Ni3Fe5 [Cmmm]
functional: PET-OMat-S (machine-learned potential)
bulk elastic modulus: 144 GPa

Ba5Ga [P4/mmm], (110) surface, 11.7 Å film
functional: rVV10
work function Φ: 2.6 eV